Simulation summary

compound & symmetry & system & functional & remark & r_min(Cd–O), charge state q = 0 [angstrom] & Cd displacement from the ideal lattice site, charge state 0 [angstrom] & r_min(Cd–O), charge state q = -2 [angstrom] & Cd displacement from the ideal lattice site, charge state -2 [angstrom] \\
\hline
ceria (CeO2) & Fm-3m & Cd on Ce's site & HSE06 & this charge state isn't settled & 2.16 & 0.38 & 2.46 & 0.00 \\